Simulation summary

Task: estimate the HSE06 result for TaCo3 in P6_3/mmc, No. 194.
Answer: ΔH_f 0.27 eV per atom

Task: estimate the LDA result for Li3LaAs2 in P-3m1, No. 164.
Answer: ΔH_f -1.07 eV per atom

Task: estimate the PBEsol result for MoCr4Al in F-43m, No. 216.
Answer: ΔH_f -0.06 eV per atom

Q: What does PBEsol give for YNi4Si6 in I-42m, No. 121?
A: The ΔH_f is -0.52 eV per atom.

Task: estimate the SevenNet-0 (machine-learned potential) result for LaNd2SnO in P4/mmm, No. 123.
Answer: ΔH_f -1.57 eV per atom

Task: estimate the MS-B86bl result for TaPtSi in F-43m.
Answer: ΔH_f -0.32 eV per atom

Q: What does PET-MAD-S 1.6 (machine-learned potential) give for SrMgCu2As2 in P-3m1?
A: The ΔH_f is -0.69 eV per atom.

Q: What does vdW-DF2 give for Sc2CrPt9 in P4/mmm, No. 123 (remark: doubtful: it includes the strain energy of another functional's geometry)?
A: The ΔH_f is -0.65 eV per atom.

Q: What does HSE06 give for Pd3Pt2Fe3 in R-3m, No. 166 (remark: not the ground state)?
A: The ΔH_f is -0.33 eV per atom.

Q: What does PBEsol give for Sr2Mg2ZnAu3Al4 in Cm, No. 8?
A: The ΔH_f is -0.50 eV per atom.

Task: estimate the r2SCAN result for Ca4WSnO8 in P4/mmm, No. 123.
Answer: ΔH_f -2.63 eV per atom

Q: What does rVV10 give for NbTa4PtAl2 in Pm, No. 6?
A: The ΔH_f is -0.30 eV per atom.

Q: What does optB88-vdW give for Ta4Pt5Pd in P4/mmm, No. 123 (remark: doubtful: it includes the strain energy of another functional's geometry)?
A: The ΔH_f is -0.56 eV per atom.

Q: What does MACE-MPA-0 (machine-learned potential) give for GdPtSi in I4_1md, No. 109?
A: The ΔH_f is -1.16 eV per atom.

Q: What does r2SCAN give for MgS in P3m1, No. 156?
A: The ΔH_f is -1.67 eV per atom.
As measured, MgS (Fm-3m) has a formation enthalpy of -347 kJ/mol (298 K).

Q: What does LAK give for Ca6Si2NF in Fm-3m, No. 225 (remark: doubtful: it includes the strain energy of another functional's geometry)?
A: The ΔH_f is -1.18 eV per atom.

Q: What does GAM give for NbMo4Co in F-43m, No. 216 (remark: not the ground state; doubtful)?
A: The ΔH_f is 0.50 eV per atom.

Task: estimate the LDA result for ScSeCl in Pmmn, No. 59.
Answer: ΔH_f -2.02 eV per atom

Q: What does r2SCAN give for InAl3N3Sb in Cm, No. 8?
A: The ΔH_f is -0.74 eV per atom.

Task: estimate the SCAN result for Cr2Hf2C3 in R3m (remark: doubtful: it includes the strain energy of another functional's geometry).
Answer: ΔH_f -0.41 eV per atom

Q: What does r2SCAN give for Y4LaIn3O12 in P-1, No. 2?
A: The ΔH_f is -3.04 eV per atom.

Q: What does rMS-RPBEl give for Ti3Te4 in P6_3/m, No. 176 (remark: doubtful: it includes the strain energy of another functional's geometry)?
A: The ΔH_f is -0.78 eV per atom.

Q: What does PET-MAD-S 1.6 (machine-learned potential) give for K3InH2F4 in C2/m, No. 12?
A: The ΔH_f is -2.11 eV per atom.

Task: estimate the SevenNet-0 (machine-learned potential) result for MnAlGe in I4mm, No. 107.
Answer: ΔH_f -0.20 eV per atom